First-principles data

Q: What does MACE-MPA-0 (machine-learned potential) give for ordered Sc0.6In0.4N (space group C2/m, monoclinic)?
A: The lowest q = 0 optical phonon frequency ν_opt (minus sign if imaginary) is 111.7 cm⁻¹.